DFT results

RuTlOCl4 in C2/m; optPBE-vdW (remark: doubtful: it includes the strain energy of another functional's geometry); ΔEf: -0.95 eV/atom
Au₃Cu₂In₃Pd in P6̄2m, (101̄0) slab, 19.8 Å thick; vdW-DF3-opt1; theoretical band gap Eg: 0.00 eV
Sc6IrAg5 in C2/m, neutral Ag vacancy (site 1 of 3), 36-atom cell, from the pure elements; MACE-MPA-0 (machine-learned potential); defect formation energy: 1.06 eV
gallium orthovanadate in C2/m, (0 0 1) slab, 6.2 Å thick; hybrid DFT (HSE06); theoretical smallest direct gap: 3.900 eV
NbNi₃ in P6₃/mmc; DFT (r2SCAN); near-Fermi-level density of states (DOS, window half-width ≈ 0.4 eV): 0.562 states/eV per atom; isotropic shear modulus μ (Hill approximation): 99.75 GPa; Hill Young's modulus EH: 261.6 GPa; elastic stiffness constant C11: 399.8 GPa; elastic stiffness constant C12: 158.9 GPa; elastic stiffness constant C13: 140.6 GPa
AuHfPtZr in P4mm; OFR2; theoretical band gap Eg: 0.00 eV
GaO₃Sc in R3, neutral gallium interstitial (Gaᵢ), 40-atom supercell; DFT (PBEsol); total spin moment per cell: 1 μB; maximum local spin moment: 0.106 μB
Cr₅Ti₃ in Im3̄m; optB88-vdW (remark: doubtful); magnetic moment: 0.28 μB per atom
Ir₂MgTa in P4/mmm, neutral missing iridium atom (VIr), 32-atom supercell; DFT (PBEsol); near-Fermi-level density of states (DOS, window half-width ≈ 0.4 eV): 0.577 states/eV per atom
KHS in Cmcm, (100) surface, 4.6 Å film; mTASK (remark: doubtful: the result may have an error that comes from the set-up or the analysis); theoretical smallest direct gap: 5.100 eV
LaCu2P2 in P-3m1, (11-20) surface, 7.9 Å film; hybrid DFT (HSE06); WF: 4.04 eV
Co₃NiPd₂Pt₂ in P4̄m2; DFT (r2SCAN); a: 3.824 Å; unit-cell parameter c: 7.226 Å